{"formula": "In-Ga-Zn oxide (amorphous, 1:3:2 metal atomic ratio)", "case": "Ga atom (bonded to 5 O; 3.19 Å from the defect) at interstitial H (charge -1; as H on metal; nearest metals In at 1.8 Å, Ga at 2.7 Å, Ga at 2.7 Å, Zn at 2.8 Å and Zn at 2.9 Å)", "xc": "HSE06 on r2SCAN geometries", "remark": "such values missed their lab check; a learned potential made the glass; usually not the lowest form at this charge", "C_Q(⁷¹Ga) [MHz]": 15.6}
{"formula": "amorphous InGaZnO4", "case": "Ga atom (bonded to 4 O; 3.28 Å from the defect) at interstitial H (charge -1; as a hydroxyl; nearest metals Zn at 2.3 Å, Zn at 2.5 Å, Zn at 2.6 Å, In at 2.7 Å and Ga at 3.3 Å)", "xc": "LAK on r2SCAN geometries", "remark": "such values missed their lab check; a learned potential made the glass; it may ionize in a larger cell; metals trap two of the electrons, and in HSE06 such forms are almost never as stable as charge +1", "C_Q(⁷¹Ga) [MHz]": -17.2}
{"formula": "amorphous InGaO_x (In/Ga = 3/1)", "case": "Ga atom (bonded to 4 O at 1.78 to 1.91 Å), defect-free, quenched sample 2", "xc": "HSE06 on r2SCAN geometries", "remark": "such values missed their lab check; a learned potential made the glass", "C_Q(⁷¹Ga) [MHz]": -19.7}
{"formula": "amorphous Ga2O3 (a-Ga2O3)", "case": "Ga atom (with a share of the trapped electrons; neighbours O at 1.91, 1.93 and 1.95 Å; nearest metal Ga at 2.45 Å; 1.14 Å from the defect) at an O vacancy holding one H (charge -1; as H on metal; the missing O was bonded to 3 Ga; nearest metals Ga at 1.1 Å, Ga at 1.6 Å, Ga at 2.5 Å, Ga at 3.1 Å and Ga at 3.4 Å)", "xc": "r2SCAN", "remark": "such values missed their lab check; a learned potential made the glass; metals trap two of the electrons, and in HSE06 such forms are almost never as stable as charge +1", "C_Q(⁷¹Ga) [MHz]": -15.6, "EFG tensor asymmetry": 0.63}